Simulation summary

| crystal | space group | theory | mean density of states in a window of roughly ±0.2 eV centred on EF [states/eV per atom] |
|---|---|---|---|
| W3VC4 | Pmm2 | r2SCAN | 0.416 |